Simulation summary

Co1 Ir5(10-10) surface (space group P-62m), d_slab = 8.1 Å by PBEsol+DMFT (remark: not the ground state) → largest lasting moment of a d shell in the paramagnet 0.507 μB, largest instantaneous moment of a d shell 1.574 μB, mass enhancement of the quasiparticles 1.191
Ni2 S3 Ta1 (space group P21/m), sheet, 1L nanosheet by rev-vdW-DF2 → density of states within about 0.2 eV of the Fermi level 0.793 states/eV per atom
MgCu2SiS4 (space group Pmn21), Mo substituting for Mg, 1 in 4 by PBEsol+SOC → net spin moment of the cell 1.994 μB, largest spin moment on one atom 1.382 μB, largest orbital moment on one atom, in size 0.008 μB
Co3 Si1(101) surface (space group I4/mcm), d_slab = 6.0 Å by r2SCAN → net magnetic moment 1.03 μB per atom
Ba1 Ga2 O4 (space group P6322) by PBEsol → highest zone-centre vibration of the computed cell 857.1 cm⁻¹
TaCrMo4C4 (space group P2/m) by HSE12 → volume 11.4 Å³ per atom
Ga3 Ni1 Rh2 (space group P4/mmm), neutral Rh-on-Ni antisite, 24-atom supercell, referenced to the pure elements by MACE-MPA-0 (machine-learned potential) → formation energy -0.59 eV
CaAgGe2 (space group P21/m) by HSE06 (remark: doubtful: it includes the strain energy of another functional's geometry) → formation energy -0.34 eV per atom
LaMn2Rh3 (space group P6/mmm) by PBEsol → density of states within about 0.4 eV of the Fermi level 0.766 states/eV per atom, spin polarisation near the Fermi level 13.90 %, largest spin moment on one atom 3.149 μB
Al1 Fe2 Hf1 (space group Immm) by HSE06 (remark: doubtful: the cell isn't fully relaxed) → net magnetic moment 0.25 μB per atom
Ir2 Nb2 V3 Zr1 (space group C2) by LDA → density of states within about 0.4 eV of the Fermi level 0.874 states/eV per atom
MoCoGe (space group Pnma) by r2SCAN → volume 13.2 Å³ per atom